First-principles data

compound, space group, theory, computed VBM–CBM gap [eV]
orthorhombic ScBN2, "Pmm2, No. 25", r²SCAN+rVV10, 0.6